LaHS2 [P21/m], (010) surface, 13.2 Å film by PBEsol -> electron affinity 2.90 eV
FrTe2V(0 0 1) surface [C2/c, monoclinic], 11.3 Å slab by PBEsol -> electron affinity 3.84 eV
MgZrN2 [I41/amd], (101) surface, 12.0 Å film by TM -> electron affinity 2.95 eV
SnPt2O6 [C2/m], sheet, 2 layers by PBEsol -> electron affinity 5.19 eV
Cs2VCl4Br2 [I4/mmm], (100) surface, 11.0 Å film by HSE12s -> electron affinity 5.31 eV
MgBe2S3 [Cc], (010) surface, 16.4 Å film by HSE06 -> electron affinity 2.54 eV
BKS2(11-20) surface [R-3c, rhombohedral], 7.8 Å slab by PBEsol+D3(BJ) -> electron affinity 0.95 eV
Al2SiSe [I-42d], (110) surface, 8.0 Å film by r²SCAN+D3(BJ) -> electron affinity 4.23 eV
HgSTe3Zn3(11-20) surface [P3m1, trigonal], 6.4 Å slab by BEEF-vdW -> electron affinity 3.99 eV
BeCd3Te4 [I-42m], (100) surface, 9.4 Å film by r²SCAN -> electron affinity 4.65 eV
CdPb2Se3(10-10) surface [P-3m1, trigonal], 7.3 Å slab by PBEsol -> electron affinity 4.02 eV
O12Y4Zr3(10-11) surface [R-3, rhombohedral], 9.6 Å slab by PBEsol -> electron affinity 1.73 eV